{"formula": "Bi₂CuInO₆", "sg": "P1̄, No. 2", "xc": "HSE06+D3", "calculated direct band gap [eV]": 1.24, "mass per unit volume [g cm⁻³]": 8.76}
{"formula": "K₂Ba₂SCl₄", "sg": "I4/mmm, No. 139", "xc": "r2SCAN meta-GGA", "calculated direct band gap [eV]": 3.04}